Computed values

Task: estimate the DFT (r2SCAN) result for monoclinic SrAuScS3 [P21/m] (at a temperature of 300 K) (remark: metallic, and in good metals electrons carry most of the heat; the lattice part leaves out scattering by electrons, so may be too high).
Answer: intragrain lattice thermal conductivity along a for a grain size of 100 nm 0.88 W/(m K), lattice contribution to the thermal conductivity along b within one grain of size 100 nm 3.6 W/(m K) and single-grain lattice thermal conductivity κ_l (c axis, 100 nm grain) 0.70 W/(m K)

Q: What does DFT (r2SCAN) give for rhombohedral HgGa4P4Se [R3m] (at a temperature of 300 K)?
A: The intragrain lattice thermal conductivity along a for a grain size of 100 nm is 4.8 W/(m K), the lattice contribution to the thermal conductivity along b within one grain of size 100 nm is 4.8 W/(m K) and the single-grain lattice thermal conductivity κ_l (c axis, 100 nm grain) is 0.96 W/(m K).

Task: estimate the DFT (r2SCAN) result for rhombohedral CaAl2As2O7 [R32] (at a temperature of 600 K).
Answer: intragrain lattice thermal conductivity along a for a grain size of 100 nm 2.7 W/(m K), lattice contribution to the thermal conductivity along b within one grain of size 100 nm 2.7 W/(m K) and single-grain lattice thermal conductivity κ_l (c axis, 100 nm grain) 2.1 W/(m K)

Q: What does DFT (r2SCAN) give for orthorhombic Ba2La4CuPtO10 [Cmmm] (at a temperature of 600 K)?
A: The intragrain lattice thermal conductivity along a for a grain size of 100 nm is 1.4 W/(m K), the lattice contribution to the thermal conductivity along b within one grain of size 100 nm is 1.4 W/(m K) and the single-grain lattice thermal conductivity κ_l (c axis, 100 nm grain) is 1.6 W/(m K).

Task: estimate the DFT (r2SCAN) result for monoclinic ZnTeO4 [P2/c] (at a temperature of 300 K).
Answer: intragrain lattice thermal conductivity along a for a grain size of 100 nm 4.2 W/(m K), lattice contribution to the thermal conductivity along b within one grain of size 100 nm 3.6 W/(m K) and single-grain lattice thermal conductivity κ_l (c axis, 100 nm grain) 4.9 W/(m K)

Task: estimate the r2SCAN+rVV10 result for orthorhombic YAlSe3 [Cmc21] (at a temperature of 600 K).
Answer: intragrain lattice thermal conductivity along a for a grain size of 100 nm 2.5 W/(m K), lattice contribution to the thermal conductivity along b within one grain of size 100 nm 0.28 W/(m K) and single-grain lattice thermal conductivity κ_l (c axis, 100 nm grain) 1.4 W/(m K)

Task: estimate the DFT (r2SCAN) result for tetragonal SrNiOS [P4/nmm] (at a temperature of 300 K).
Answer: intragrain lattice thermal conductivity along a for a grain size of 100 nm 5.9 W/(m K), lattice contribution to the thermal conductivity along b within one grain of size 100 nm 5.9 W/(m K) and single-grain lattice thermal conductivity κ_l (c axis, 100 nm grain) 2.0 W/(m K)

Task: estimate the DFT (r2SCAN) result for monoclinic samarium oxymolybdate (at a temperature of 600 K).
Answer: intragrain lattice thermal conductivity along a for a grain size of 100 nm 1.6 W/(m K), lattice contribution to the thermal conductivity along b within one grain of size 100 nm 1.4 W/(m K) and single-grain lattice thermal conductivity κ_l (c axis, 100 nm grain) 1.8 W/(m K)

Q: What does r2SCAN+U give for tetragonal MnCr2F8 [I-42m] (at a temperature of 600 K)?
A: The intragrain lattice thermal conductivity along a for a grain size of 100 nm is 2.8 W/(m K), the lattice contribution to the thermal conductivity along b within one grain of size 100 nm is 2.8 W/(m K) and the single-grain lattice thermal conductivity κ_l (c axis, 100 nm grain) is 1.5 W/(m K).

Q: What does DFT (r2SCAN) give for orthorhombic CaYO(BO3) [Pnma] (at a temperature of 300 K)?
A: The intragrain lattice thermal conductivity along a for a grain size of 100 nm is 2.8 W/(m K), the lattice contribution to the thermal conductivity along b within one grain of size 100 nm is 5.8 W/(m K) and the single-grain lattice thermal conductivity κ_l (c axis, 100 nm grain) is 3.0 W/(m K).

Task: estimate the r2SCAN+rVV10 result for monoclinic SnHPO3 (tin(II) phosphite) [Cc] (at a temperature of 300 K).
Answer: intragrain lattice thermal conductivity along a for a grain size of 100 nm 1.6 W/(m K), lattice contribution to the thermal conductivity along b within one grain of size 100 nm 0.92 W/(m K) and single-grain lattice thermal conductivity κ_l (c axis, 100 nm grain) 1.9 W/(m K)

Q: What does r2SCAN+U give for monoclinic NiCoP4O12 (nickel cobalt cyclotetraphosphate) [C2/c] (at a temperature of 600 K)?
A: The intragrain lattice thermal conductivity along a for a grain size of 100 nm is 1.1 W/(m K), the lattice contribution to the thermal conductivity along b within one grain of size 100 nm is 1.2 W/(m K) and the single-grain lattice thermal conductivity κ_l (c axis, 100 nm grain) is 1.1 W/(m K).

Q: What does DFT (r2SCAN) give for triclinic Ag2W2O7 (silver ditungstate) [P-1] (at a temperature of 300 K)?
A: The intragrain lattice thermal conductivity along a for a grain size of 100 nm is 1.2 W/(m K), the lattice contribution to the thermal conductivity along b within one grain of size 100 nm is 0.96 W/(m K) and the single-grain lattice thermal conductivity κ_l (c axis, 100 nm grain) is 1.1 W/(m K).

Q: What does r2SCAN+U give for monoclinic NaLaCoWO6 [P21] (at a temperature of 600 K)?
A: The intragrain lattice thermal conductivity along a for a grain size of 100 nm is 1.7 W/(m K), the lattice contribution to the thermal conductivity along b within one grain of size 100 nm is 1.8 W/(m K) and the single-grain lattice thermal conductivity κ_l (c axis, 100 nm grain) is 1.4 W/(m K).

Q: What does DFT (r2SCAN) give for orthorhombic Ga5P3Se3 [Pmm2] (at a temperature of 600 K)?
A: The intragrain lattice thermal conductivity along a for a grain size of 100 nm is 5.1 W/(m K), the lattice contribution to the thermal conductivity along b within one grain of size 100 nm is 2.0 W/(m K) and the single-grain lattice thermal conductivity κ_l (c axis, 100 nm grain) is 2.6 W/(m K).

Q: What does DFT (r2SCAN) give for barium tungstate-II (at a temperature of 300 K)?
A: The intragrain lattice thermal conductivity along a for a grain size of 100 nm is 1.1 W/(m K), the lattice contribution to the thermal conductivity along b within one grain of size 100 nm is 1.3 W/(m K) and the single-grain lattice thermal conductivity κ_l (c axis, 100 nm grain) is 0.86 W/(m K).